Compound; System; Method; Remark; Result
amorphous SiO2 with 4.1 OH per nm²; band of the Si-O stretch of OH bonded to Hf and Si (one mode per cell) at the reacting site before the step (O)2HfCl2* + H2O → (O)2HfCl(OH)* + HCl (earlier: HfCl4 binds at O-H and loses Cl as HCl, then the grafted group loses Cl as HCl to another O-H), 1.5 nm² cell; DFT (PBEsol); one small patch, and a learned potential made the glass; mean bond distance of the stretching bonds 1.689 Å
bare Ru(0001); band of the W-F stretch of F bonded to W (one mode per cell) at the reacting site before the step WF5* → WF4* + F* (earlier: WF6 dissociates at its bond to F), 1.0 nm² cell; DFT (PBEsol); -; mean bond distance of the stretching bonds 1.849 Å
bare Co(0001); band of the Mo-Cl stretch of Cl bonded to Mo (one mode per cell) at the reacting site after the step MoO2Cl2 → MoO2Cl* + Cl*, 0.8 nm² cell; rev-vdW-DF2; the product may have lower forms; mean bond distance of the stretching bonds 2.275 Å
bare β-Ga2O3(010); "band of the antisymmetric Mo-O stretch of O bonded to Ga and Mo (mixed with the Ga-O stretch of O bonded to Ga and Mo; one mode per cell) at the reacting site after the step MoO2Cl2 → MoO2Cl* + Cl*, 1.4 nm² cell"; DFT (PBEsol); "other bonds also changed, which the equation doesn't show; the product may have lower forms"; mean bond distance of the stretching bonds 1.813 Å
β-Si₃N₄(0001) surface terminated with 6.0 NH₂ and 6.0 NH per nm²; band of the N-H stretch of weakly hydrogen-bonded NH bonded to two Si (one mode per cell) at the reacting site after the step N-HfCl3* + N2H4 → N-HfCl2(NHNH2)* + HCl (earlier: HfCl4 binds at N-H and loses Cl as HCl), in-plane cell area of 1.5 nm²; rev-vdW-DF2; the product may have lower forms; mean bond distance of the stretching bonds 1.029 Å
clean Si(001)-2×1; band of the symmetric B-H stretch of BH2 bonded to C and Si (one mode per cell) at the reacting site after the step BH3(g) → BH2* + H* (at the two atoms of one dimer (bare Si and bare C)), 2.4 nm² cell; r2SCAN+rVV10; the product may have lower forms; "mean bond distance of the stretching bonds 1.198 Å; interatomic force constant along the bond axis, from the Cartesian Hessian 21.0 eV/Å²"
hydroxylated (1̄11)-oriented monoclinic HfO₂ surface with 2.3 × 10¹⁴ terminal and 2.3 × 10¹⁴ bridging OH per cm²; band of the O-H stretch of hydrogen-bonded OH bonded to two Hf (one mode per cell) at the reacting site before the step O-H* + AlEt3 → O-AlEt2* + C2H6, in-plane cell area of 1.3 nm²; rev-vdW-DF2; -; mean bond distance of the stretching bonds 1.012 Å
amorphous InGaZnO₄ surface carrying 6.9 × 10¹⁴ OH/cm²; band of the O-H stretch of weakly hydrogen-bonded OH bonded to In and Zn (one mode per cell) at the reacting site after the step O-H* + O-SiH2(NEt2)* → (O)2SiH2* + HNEt2 (earlier: SiH2(NEt2)2 binds at O-H and loses NEt2 as HNEt2), in-plane cell area of 1.2 nm²; rev-vdW-DF2; "one small patch, and a learned potential made the glass; the product may have lower forms"; mean bond distance of the stretching bonds 0.981 Å
bare (110)-oriented Mo; "band of the C-H stretch of CH3 bonded to two Mo and Pt (the 3rd highest in wavenumber of 3 such; one mode per cell) at the reacting site after the step Pt(MeCp)Me3 → Pt(MeCp)Me2* + Me*, in-plane cell area of 1.1 nm²"; r2SCAN+rVV10; "other bonds also changed, which the equation doesn't show; the product may have lower forms"; "mean bond distance of the stretching bonds 1.164 Å; interatomic force constant along the bond axis, from the Cartesian Hessian 14.5 eV/Å²"
bare (111)-oriented Rh; band of the Ti-Cl stretch of Cl bonded to Ti (one mode per cell) at the reacting site before the step TiCl3* → TiCl2* + Cl* (earlier: TiCl4 dissociates at its bond to Cl), in-plane cell area of 1.0 nm²; DFT (PBEsol); -; mean bond distance of the stretching bonds 2.204 Å